Q: What does PBEsol give for P on the Ni site at the CSL interface between Si-terminated NiSi$_2$(111) and Si-terminated 3C-SiC(111) (one solute atom per 1.13 nm², matched at 9:13 surface cells, rotated by 13.9°, SiC strained by 2.9% and 2.9%) (remark: not checked against measurements; an idealized interface, with no sites tried inside the SiC)?
A: The segregation energy at the most stable site, relative to a substitutional site in bulk NiSi$_2$ (negative = favorable segregation) is -0.83 eV.

Q: What does rev-vdW-DF2 give for the reaction Ir(acac)3* → Ir(CH3C(O)CC(CH3)O)(acac)2* + H* on Ir(111) precovered with 15.5 Zn per nm² (1.61 nm² cell, acac: acetylacetonate) (remark: this method missed its lab check on clean surfaces' barriers; the barrier may be too high, as the path starts above the reactants' lowest state)?
A: The forward activation barrier from the adsorbed reactant is 2.54 eV and the transition-state level on the energy profile, with the gas-phase reactant as zero is 2.03 eV.

Q: What does LDA give for Hf$_{0.5}$Zr$_{0.5}$O$_2$ (monoclinic, P21/c) with an S anion-site fraction of 6.25% (stress-free, one quasi-random Hf16Zr16O60S4 cell) (remark: not checked against measurements)?
A: The energy above the polar orthorhombic phase (Pca2_1) is -60.7 meV per formula unit.

Task: estimate the r2SCAN-D4//ωB97X-D3(BJ) result for the gas-phase proton-transfer reaction RuClF₄ + HCl → RuCl₂F₃ + HF (remark: the same calculation in ωB97M-V missed its lab check on transition metals' reaction enthalpies).
Answer: ΔH of reaction at 298 K -26.2 kJ mol⁻¹

Q: What does r2SCAN give for the N–O complex (N$_\text{P}$–O$_\text{P}$) in GaP (charge -1, atom: O with 3 Ga at 1.93 to 2.02 Å, part of the defect)?
A: The ground-state Bader charge of O is -1.17 e.

Q: What does r2SCAN give for an O atom (bonded to 1 In, 1 Ga and 2 Zn; 2.88 Å from the defect) at an O vacancy (charge 0; the missing O was bonded to 1 In, 1 Ga and 1 Zn; nearest metals Ga at 1.7 Å, Zn at 1.7 Å, In at 2.2 Å, In at 3.0 Å and Zn at 3.3 Å) in a-In–Ga–Zn–O with cation ratio In:Ga:Zn = 2:1:3 (remark: not checked against measurements; a learned potential made the glass; with the core hole its sign may differ)?
A: The O 1s BE shift (initial state only) vs. mean O BE of the defect-free film is 0.55 eV and the initial-state ΔBE(O 1s) vs. the same atom without the defect is 0.22 eV.

Task: estimate the r2SCAN+rVV10 result for the etch step (*Si)SiH3 → *SiH + SiH2(g) (SiH2 leaving; once the site has reacted with 2 H2) on Si0.5Ge0.5(100)-(2×1), with one H on each dimer atom (at the Si that starts bonded to H at 1.48, H at 1.49, H at 1.49 and Si at 2.35 Å, whose 1.48 Å bond breaks, whose 2.35 Å bond breaks, 1.22 nm² cell) (remark: this method missed its lab check on barriers; a lower path may exist; may include the relief of strain in an etched pit; no saddle was found; one random arrangement of the alloy).
Answer: E$_{act}$ 2.84 eV

Q: What does rev-vdW-DF2 with spin-orbit coupling give for a bilayer of WSSe (S-W-Se from the bottom) on WSSe (Se-W-S from the bottom) in AbA BcB stacking (at -4% biaxial strain, sites lettered from the bottom, anions in capitals) (remark: not checked against measurements)?
A: The splitting between the two highest valence bands at K is 62 meV and the difference in mean electrostatic potential at the atomic sites (upper layer minus lower) is -57.3 mV.